Simulation summary

Compound & Space group & System & Functional & Remark & Result \\
\hline
IrAl & Pm$\bar{3}$m & He bound to the Ir vacancy, He adjacent to 8 Al and 6 Ir & r2SCAN meta-GGA & not checked against measurements; the real crystal is probably full of vacancies, unlike this ideal one & E$_{b}$ of interstitial He to the vacancy (no ZPE, E$_{b}$ > 0 for attraction) 4.30 eV; interstitial He–vacancy binding energy including zero-point energy (positive = attractive) 4.34 eV \\
purple gold (AuAl$_{2}$) & Fm$\bar{3}$m & He bound to the Al vacancy, He adjacent to 7 Al and 6 Au & RPBE on rescaled r2SCAN geometries & not checked against measurements; a site further from the vacancy may bind it more & E$_{b}$ of interstitial He to the vacancy (no ZPE, E$_{b}$ > 0 for attraction) 0.04 eV; He–vacancy binding energy (relative to interstitial He, positive for attraction, with r2SCAN ZPE correction) 0.05 eV \\